{"formula": "SrC2N2S2", "sg": "C2/c", "case": "under uniaxial strain of -2.4% in the [010] direction", "xc": "PBEsol", "maximum first-shell bond length around carbon [Å]": 1.188, "mean ε_trans [%]": 1.049}